* β-Si3N4(0001) covered with NH2 (6.0 nm⁻²) and NH (6.0 nm⁻²), band of the antisymmetric N-C stretch of CH3 bonded to N (one mode per cell) at the reacting site after the step N-H* + SiMe2(NMe2)2 → N-SiMe2(NMe2)* + HNMe2, 1.5 nm² cell: PBEsol (remark: such values missed their lab check in r2SCAN+rVV10; the product may have lower forms) harmonic normal-mode frequency 1190 1/cm
* α-cristobalite SiO2(101) surface with 4.9 single silanol groups per nm², loss peak (mostly the antisymmetric C-H stretch of CH3 bonded to N; the higher in wavenumber of 2 such) in the infrared difference spectrum (after less before, reacting groups only, field normal to the surface, 20 cm-1 line width) of the step O-Hf(C5H5)(NMe2)(OH)* + H2O → O-Hf(C5H5)(OH)2* + HNMe2 (earlier: HfCp(NMe2)3 binds at O-H and loses NMe2 as HNMe2, then H2O replaces the grafted group's NMe2 with OH, releasing HNMe2), 1.6 nm² cell: r²SCAN+rVV10 (remark: such values missed their lab check in r2SCAN+rVV10; the product may have lower forms) harmonic normal-mode frequency 3084 1/cm
* hydroxylated α-Al2O3(0001), with 15.3 bridging OH per nm², band of the C-C stretch of CH3 bonded to C (mixed with the rock of CH3 bonded to C; one mode per cell) at the reacting site after the step O-H* + Ru(EtCp)2 → O-Ru(EtCp)* + EtCpH, 1.4 nm² cell: PBEsol (remark: such values missed their lab check in r2SCAN+rVV10; the product may have lower forms) harmonic normal-mode frequency 957 1/cm
* orthorhombic hafnia (Pca21), Si-Si pair (Si_Hf–Si_Hf), charge -2, C1 symmetry, local vibrational mode: the highest of 7: PBEsol at r²SCAN's lattice (remark: its lab check passed, but had no case like this) mode frequency (harmonic) 921 1/cm
* C-type scandia, H-F pair (H_i–F_O), charge 0, C1 symmetry, local vibrational mode: the highest of 3: HSE06 at r²SCAN's lattice ω_harm (80-site cell, 1 k-point) 1454 1/cm
* hydroxylated hexagonal La2O3(0001), with 10.0 OH per nm², band of the O-H stretch of hydrogen-bonded OH bonded to three La (one mode per cell) at the reacting site after the step O-H* + O-HfCl3* → (O)2HfCl2* + HCl (earlier: HfCl4 binds at O-H and loses Cl as HCl), 1.2 nm² cell: rev-vdW-DF2 (remark: such values missed their lab check in r2SCAN+rVV10; one of several forms of this termination; the product may have lower forms) harmonic normal-mode frequency 3352 1/cm
* α-gallium nitride, Be-In pair (Be_i–In_Ga), charge +2, Cs symmetry, local vibrational mode: the 5th highest of 5, in a phonon gap: r2SCAN (remark: its lab check passed, but had no case like this) mode frequency (harmonic) 464 1/cm
* HfZrO4 (Pc), C on O's site next to Ti on Hf's site, polar orthorhombic phase, Hf and Zr in alternate (001) planes, charge +2, at a 3-fold site of O, C1 symmetry, local vibrational mode: the only one: r2SCAN (remark: its lab check passed, but had no case like this) mode frequency (harmonic) 953 1/cm, harmonic vibrational wavenumber after ¹²C → ¹³C isotopic substitution of the defect's C 927 1/cm
* cubic Y2O3 (Ia-3), Si on Y's site next to a vacancy of O, charge -1, C1 symmetry, local vibrational mode: the highest of 2, an asymmetric O-Si-O stretch: r2SCAN (remark: its lab check passed, but had no case like this) mode frequency (harmonic) 713 1/cm, wavenumber ν̃ in the harmonic approximation (Si-30 replacing Si-28 on the defect's Si site) 705 1/cm
* bare ruthenium (0001) substrate, band of the antisymmetric deformation of CH3 bonded to Ru and Si (mixed with the antisymmetric deformation of CH3 bonded to Si; the higher in wavenumber of 2 such; 2 modes per cell) at the reacting site after the step SiHMe3 → SiMe3* + H*, 1.0 nm² cell: r²SCAN+rVV10 (remark: such values missed their lab check in r2SCAN+rVV10; the product may have lower forms) harmonic band position averaged over modes with intensities as weights 1432 1/cm, harmonic frequency ω of the deuterated analog (D for H) 1037 1/cm
* InGaZnO4 (amorphous, surface OH: 6.9 nm⁻²), band of the antisymmetric C-H stretch of CH3 bonded to Si (6 modes per cell) at the reacting site after the step O-H* + SiMe3(NMe2) → O-SiMe3* + HNMe2, 1.2 nm² cell: r²SCAN+rVV10 (remark: such values missed their lab check in r2SCAN+rVV10; one small patch, and a learned potential made the glass; the product may have lower forms) harmonic band position averaged over modes with intensities as weights 3089 1/cm, anharmonic frequency (Morse estimate) 2962 1/cm, harmonic frequency ω of the deuterated analog (D for H) 2285 1/cm
* 4H-silicon carbide, P-Mg pair (P_C–Mg_Si), 4H polytype, charge +1, nearly C3v symmetry, local vibrational mode: the 3rd highest of 3, mostly of atoms other than the defect's Mg, 2-fold degenerate, in a phonon gap: PBEsol at r²SCAN's lattice (remark: its lab check passed, but had no case like this; the ground state's spin is unsure) ω_harm (96-site cell, 1 k-point) 646 1/cm
* 2H-tungsten diselenide (P63/mmc), O-N pair (O_Se–N_Se), 2H polytype, at the measured lattice, charge -1, C3v symmetry, local vibrational mode: the 3rd highest of 5, shared by the defect's N and O: RPBE mode frequency (harmonic) 493 1/cm
* bare iridium (111) substrate, band of the Ir-O stretch of O bonded to Ir and Ru (2 modes per cell) at the reacting site after the step RuO4 → RuO3* + O*, 1.0 nm² cell: PBEsol (remark: such values missed their lab check in r2SCAN+rVV10; the product may have lower forms) harmonic band position averaged over modes with intensities as weights 481 1/cm
* B1 magnesium oxide, B-B pair (B_Mg–B_Mg), charge +2, Ci symmetry, local vibrational mode: the 3rd highest of 8, shared by the defect's B and B: PBEsol at r²SCAN's lattice (remark: its lab check passed, but had no case like this) mode frequency (harmonic) 1107 1/cm
* saturated AlN(10-10) with one Al–NH2 bond per topmost Al and one N–H bond per topmost N, band of the Al-N stretch of NH2 bonded to Al (mixed with the rock of NH2 bonded to Al; motion of the slab's own bonds; 5 modes per cell) at the reacting site after the step N-H* + MoO2Cl2 → N-MoO2Cl* + HCl, 0.9 nm² cell: PBEsol (remark: the product may have lower forms) harmonic band position averaged over modes with intensities as weights 722 1/cm
* clean, 2×1-reconstructed (001) face of silicon, band of the symmetric C-H stretch of CH3 bonded to Ge (one mode per cell) at the reacting site after the step GeH3CH3(g) → GeH2CH3* + H* (at the two atoms of one dimer (bare Si and bare Si)), 2.4 nm² cell: r²SCAN+rVV10 (remark: the product may have lower forms) harmonic normal-mode frequency 3026 1/cm, anharmonic frequency (Morse estimate) 2898 1/cm, harmonic frequency ω of the deuterated analog (D for H) 2169 1/cm
* 2H-MoS2 (P63/mmc), N on S's site next to N on S's site, 2H polytype, at the measured lattice, charge 0, D3h symmetry, local vibrational mode: the 2nd highest of 4, 2-fold degenerate: HSE06 (remark: the structure may be metastable in r2SCAN) mode frequency (harmonic) 689 1/cm
* bare Al(111), band of the C-C stretch of CH bonded to two C (the 2nd highest in wavenumber of 4 such; 2 modes per cell) at the reacting site after the step RuCp2 → Ru(C5H5)* + C5H5*, 1.1 nm² cell: rev-vdW-DF2 (remark: such values missed their lab check in r2SCAN+rVV10; the product may have lower forms) harmonic band position averaged over modes with intensities as weights 1337 1/cm
* diamond(111), with one H on each top C atom, band of the skeletal bend at N bonded to two C and Hf (mixed with the skeletal bend at Hf bonded to C and three N; symmetric Hf-N stretch of N bonded to two C and Hf; one mode per cell) at the reacting site after the step C-H* + Hf(NMe2)4 → C-Hf(NMe2)3* + HNMe2, 0.9 nm² cell: rev-vdW-DF2 (remark: the product may have lower forms) harmonic normal-mode frequency 315 1/cm
* Ge(111) with a full monolayer of H in on-top sites, band of the Ge-H stretch of GeH bonded to three Ge (4 modes per cell) at the reacting site after the step Ge-H* + Hf(NMe2)4 → Ge-Hf(NMe2)3* + HNMe2, 1.2 nm² cell: rev-vdW-DF2 (remark: the product may have lower forms) harmonic band position averaged over modes with intensities as weights 1931 1/cm
* bare molybdenum (110) substrate, band of the scissor of NH2 bonded to two Mo (one mode per cell) at the reacting site before the step NH2* → NH* + H* (earlier: NH2 is adsorbed alone), 1.1 nm² cell: PBEsol (remark: such values missed their lab check in r2SCAN+rVV10) harmonic normal-mode frequency 1462 1/cm